Simulation summary

orthorhombic Ca3SnF2 in Cmcm, no. 63, neutral missing tin atom, 24-atom cell, chemical potentials of the pure elements
functional: DFT-PBEsol
defect formation enthalpy ΔH_f: 3.7 eV

monoclinic Mg2GaGe in P2_1/m, no. 11, neutral gallium self-interstitial, 32-atom cell, chemical potentials of the pure elements
functional: PET-OMat-S (machine-learned potential)
defect formation enthalpy ΔH_f: 0.9 eV

tetragonal TiCoAgAl in P4mm, no. 99, neutral missing cobalt atom, 32-atom cell, chemical potentials of the pure elements
functional: DFT-r2SCAN
remark: doubtful: the cells may be in different spin or electronic states, so their differences needn't come from the stated change
defect formation enthalpy ΔH_f: 0.5 eV

Sn3Ge5Se5Te3 in Cm, neutral Se vacancy (site 1 of 4), 32-atom cell, from the pure elements
functional: DFT-HSE06
remark: doubtful: it includes the strain energy of another functional's geometry
defect formation enthalpy ΔH_f: 2.1 eV

orthorhombic Ni5Ge2 in Cccm, no. 66, neutral nickel-on-germanium antisite defect, Ni-rich limit, 28-atom supercell
functional: MACE-MPA-0 (machine-learned potential)
defect formation enthalpy ΔH_f: 0.4 eV

tetragonal Ba7BiSb2O2 in I4/mmm, no. 139, neutral missing barium atom (site 2 of 3), 24-atom cell, chemical potentials of the pure elements
functional: GAM
remark: doubtful: it includes the strain energy of another functional's geometry
defect formation enthalpy ΔH_f: 0.7 eV

Ru2IrNiAl4 in R-3m, neutral Ir-on-Al antisite (8-fold site), 32-atom cell, from the pure elements
functional: DFT-r2SCAN
defect formation enthalpy ΔH_f: 2.9 eV

K2NaInI4 in P2/m, neutral I-on-In antisite, 32-atom cell, from the pure elements
functional: PET-OMat-S (machine-learned potential)
defect formation enthalpy ΔH_f: 1.2 eV

cubic ScCo4Zn in F-43m, no. 216, neutral missing zinc atom, 24-atom cell, chemical potentials of the pure elements
functional: DFT-r2SCAN
defect formation enthalpy ΔH_f: 2.1 eV

rhombohedral WPd4 in R-3m, no. 166, neutral carbon interstitial, 35-atom cell, chemical potentials of the pure elements
functional: DFT-HSE06
remark: doubtful: it includes the strain energy of another functional's geometry
defect formation enthalpy ΔH_f: 0.8 eV

monoclinic Ga2Al2AsSb3 in Pm, no. 6, neutral missing antimony atom (site 6 of 6), 32-atom cell, chemical potentials of the pure elements
functional: r2SCAN+SOC
remark: doubtful: it includes the strain energy of another functional's geometry
defect formation enthalpy ΔH_f: 3.1 eV

monoclinic InGa7Se4S4 in Pm, no. 6, neutral missing sulfur atom (site 2 of 4), 32-atom cell, chemical potentials of the pure elements
functional: HSE06+D3(BJ)
remark: doubtful: it includes the strain energy of another functional's geometry
defect formation enthalpy ΔH_f: 3.8 eV